Crystal & Symmetry & Method & Result \\
\hline
Ni$_2$CuGa & Fm-3m & r2SCAN meta-GGA & Ni 3d partial density of states at the Fermi level per eV per Ni atom 0.80; Cu 3d partial density of states at the Fermi level per eV per Cu atom 0.12; Ga 4s partial density of states at the Fermi level per eV per Ga atom 0.045; Ga 4p partial density of states at the Fermi level per eV per Ga atom 0.40 \\
Y$_2$FeIr$_3$P$_4$ & P-4m2 & r2SCAN meta-GGA & Y 4d partial density of states at the Fermi level per eV per Y atom 0.50; Fe 3d partial density of states at the Fermi level per eV per Fe atom 1.51; Ir 5d partial density of states at the Fermi level per eV per Ir atom 0.33; P 3p partial density of states at the Fermi level per eV per P atom 0.18 \\
Mo$_4$Fe$_2$C & Fd-3m & r2SCAN meta-GGA & Mo 4d partial density of states at the Fermi level per eV per Mo atom 0.74; Fe 3d partial density of states at the Fermi level per eV per Fe atom 0.61; C 2p partial density of states at the Fermi level per eV per C atom 0.10 \\
Pd$_5$Ga & Cmmm & r2SCAN meta-GGA & Pd 4d partial density of states at the Fermi level per eV per Pd atom 0.96; Ga 4s partial density of states at the Fermi level per eV per Ga atom 0.098; Ga 4p partial density of states at the Fermi level per eV per Ga atom 0.15 \\
NbBe$_3$ & R-3m & r2SCAN meta-GGA & Nb 4d partial density of states at the Fermi level per eV per Nb atom 0.70 \\
BaSn$_6$Te$_8$ & P-3 & r²SCAN+rVV10 & Ba 5d partial density of states at the Fermi level per eV per Ba atom 0.31; Sn 5s partial density of states at the Fermi level per eV per Sn atom 0.27; Sn 5p partial density of states at the Fermi level per eV per Sn atom 0.095; Te 5s partial density of states at the Fermi level per eV per Te atom 0.014; Te 5p partial density of states at the Fermi level per eV per Te atom 0.53 \\
ScTi2Ga2 & P4/mbm & r2SCAN meta-GGA & Sc 3d partial density of states at the Fermi level per eV per Sc atom 1.17; Ti 3d partial density of states at the Fermi level per eV per Ti atom 1.39; Ga 4s partial density of states at the Fermi level per eV per Ga atom 0.006; Ga 4p partial density of states at the Fermi level per eV per Ga atom 0.19 \\
ThAs$_2$ & P4/nmm & r2SCAN meta-GGA & Th 6d partial density of states at the Fermi level per eV per Th atom 0.077; Th 5f partial density of states at the Fermi level per eV per Th atom 0.14; As 4s partial density of states at the Fermi level per eV per As atom 0.016; As 4p partial density of states at the Fermi level per eV per As atom 0.31 \\
ZrTi$_4$Ir$_5$ & P4/mmm & r2SCAN meta-GGA & Zr 4d partial density of states at the Fermi level per eV per Zr atom 1.00; Ti 3d partial density of states at the Fermi level per eV per Ti atom 0.94; Ir 5d partial density of states at the Fermi level per eV per Ir atom 0.33 \\
SrAu4Ga & Cmcm & r2SCAN meta-GGA & Sr 4d partial density of states at the Fermi level per eV per Sr atom 0.32; Au 5d partial density of states at the Fermi level per eV per Au atom 0.078; Ga 4s partial density of states at the Fermi level per eV per Ga atom 0.10; Ga 4p partial density of states at the Fermi level per eV per Ga atom 0.50 \\
Ba$_2$PdAl & R3m & r²SCAN+rVV10 & Ba 5d partial density of states at the Fermi level per eV per Ba atom 0.74; Pd 4d partial density of states at the Fermi level per eV per Pd atom 0.17; Al 3p partial density of states at the Fermi level per eV per Al atom 0.81 \\
ZrPd$_2$Pt$_8$ & C2/m & r2SCAN meta-GGA & Zr 4d partial density of states at the Fermi level per eV per Zr atom 0.18; Pd 4d partial density of states at the Fermi level per eV per Pd atom 1.13; Pt 5d partial density of states at the Fermi level per eV per Pt atom 1.17 \\
Ag2Au9Ge & P4/mmm & r2SCAN meta-GGA & Ag 4d partial density of states at the Fermi level per eV per Ag atom 0.039; Au 5d partial density of states at the Fermi level per eV per Au atom 0.11; Ge 4s partial density of states at the Fermi level per eV per Ge atom 0.11; Ge 4p partial density of states at the Fermi level per eV per Ge atom 0.73 \\
Sc$_3$WC$_3$ & Cmcm & r2SCAN meta-GGA & Sc 3d partial density of states at the Fermi level per eV per Sc atom 0.74; W 5d partial density of states at the Fermi level per eV per W atom 0.77; C 2p partial density of states at the Fermi level per eV per C atom 0.15 \\
Hf$_2$CTe & P6$_3$/mmc & r2SCAN meta-GGA & Hf 5d partial density of states at the Fermi level per eV per Hf atom 0.30; C 2p partial density of states at the Fermi level per eV per C atom 0.039; Te 5s partial density of states at the Fermi level per eV per Te atom 0.006; Te 5p partial density of states at the Fermi level per eV per Te atom 0.044 \\
Sc$_2$Ni$_5$As$_3$ & Cmc2$_1$ & r2SCAN meta-GGA & Sc 3d partial density of states at the Fermi level per eV per Sc atom 0.46; Ni 3d partial density of states at the Fermi level per eV per Ni atom 0.68; As 4s partial density of states at the Fermi level per eV per As atom 0.027; As 4p partial density of states at the Fermi level per eV per As atom 0.30 \\
TaRu$_3$P$_2$ & Pmc2$_1$ & r2SCAN meta-GGA & Ta 5d partial density of states at the Fermi level per eV per Ta atom 0.81; Ru 4d partial density of states at the Fermi level per eV per Ru atom 0.66; P 3p partial density of states at the Fermi level per eV per P atom 0.13 \\
MgAgIn & I4mm & r2SCAN meta-GGA & Ag 4d partial density of states at the Fermi level per eV per Ag atom 0.051; In 5s partial density of states at the Fermi level per eV per In atom 0.095; In 5p partial density of states at the Fermi level per eV per In atom 0.40 \\
ZrCo$_4$Ag & F-43m & r2SCAN meta-GGA & Zr 4d partial density of states at the Fermi level per eV per Zr atom 0.66; Co 3d partial density of states at the Fermi level per eV per Co atom 1.15; Ag 4d partial density of states at the Fermi level per eV per Ag atom 0.072 \\
Ca2MgZn2 & Immm & r2SCAN meta-GGA & Ca 3d partial density of states at the Fermi level per eV per Ca atom 0.54; Zn 3d partial density of states at the Fermi level per eV per Zn atom 0.005 \\
TiVMoZn & P4mm & r2SCAN meta-GGA & Ti 3d partial density of states at the Fermi level per eV per Ti atom 0.83; V 3d partial density of states at the Fermi level per eV per V atom 1.22; Mo 4d partial density of states at the Fermi level per eV per Mo atom 0.47; Zn 3d partial density of states at the Fermi level per eV per Zn atom 0.020 \\
Y$_6$InAl & P4/mmm & r2SCAN meta-GGA & Y 4d partial density of states at the Fermi level per eV per Y atom 0.80; In 5s partial density of states at the Fermi level per eV per In atom 0.004; In 5p partial density of states at the Fermi level per eV per In atom 0.16; Al 3p partial density of states at the Fermi level per eV per Al atom 0.18 \\
NpTiS$_3$ & Pnma & r2SCAN meta-GGA & Np 6d partial density of states at the Fermi level per eV per Np atom 0.095; Np 5f partial density of states at the Fermi level per eV per Np atom 0.14; Ti 3d partial density of states at the Fermi level per eV per Ti atom 0.86; S 3p partial density of states at the Fermi level per eV per S atom 0.060 \\
CsMnN$_2$ & Cmce & r2SCAN meta-GGA & Mn 3d partial density of states at the Fermi level per eV per Mn atom 0.55; N 2p partial density of states at the Fermi level per eV per N atom 0.17 \\
Zr$_4$Ti$_2$In$_3$N$_3$ & C2/c & r2SCAN meta-GGA & Zr 4d partial density of states at the Fermi level per eV per Zr atom 0.61; Ti 3d partial density of states at the Fermi level per eV per Ti atom 0.98; In 5s partial density of states at the Fermi level per eV per In atom 0.012; In 5p partial density of states at the Fermi level per eV per In atom 0.16; N 2p partial density of states at the Fermi level per eV per N atom 0.047 \\
NiSnSe$_4$ & C2/m & r²SCAN+rVV10 & Ni 3d partial density of states at the Fermi level per eV per Ni atom 0.19; Sn 5s partial density of states at the Fermi level per eV per Sn atom 0.004; Sn 5p partial density of states at the Fermi level per eV per Sn atom 0.012; Se 4p partial density of states at the Fermi level per eV per Se atom 0.091 \\
SrRuAgP & P4/nmm & r2SCAN meta-GGA & Sr 4d partial density of states at the Fermi level per eV per Sr atom 0.50; Ru 4d partial density of states at the Fermi level per eV per Ru atom 0.49; Ag 4d partial density of states at the Fermi level per eV per Ag atom 0.028; P 3p partial density of states at the Fermi level per eV per P atom 0.22 \\
YRhZn & Pnma & r2SCAN meta-GGA & Y 4d partial density of states at the Fermi level per eV per Y atom 0.60; Rh 4d partial density of states at the Fermi level per eV per Rh atom 0.32; Zn 3d partial density of states at the Fermi level per eV per Zn atom 0.009 \\
La$_6$RuIr$_2$ & P2$_1$/c & r2SCAN meta-GGA & La 5d partial density of states at the Fermi level per eV per La atom 0.88; La 4f partial density of states at the Fermi level per eV per La atom 0.076; Ru 4d partial density of states at the Fermi level per eV per Ru atom 0.24; Ir 5d partial density of states at the Fermi level per eV per Ir atom 0.18 \\
Co$_2$Al$_5$ & P6$_3$/mmc & r2SCAN meta-GGA & Co 3d partial density of states at the Fermi level per eV per Co atom 0.21; Al 3p partial density of states at the Fermi level per eV per Al atom 0.066 \\
BaPt$_2$Zn$_3$ & Cmcm & r2SCAN meta-GGA & Ba 5d partial density of states at the Fermi level per eV per Ba atom 0.85; Pt 5d partial density of states at the Fermi level per eV per Pt atom 0.18; Zn 3d partial density of states at the Fermi level per eV per Zn atom 0.010 \\
Gd3Pt5 & P-62m & r2SCAN meta-GGA & Gd 5d partial density of states at the Fermi level per eV per Gd atom 0.43; Gd 4f partial density of states at the Fermi level per eV per Gd atom 0.024; Pt 5d partial density of states at the Fermi level per eV per Pt atom 0.15 \\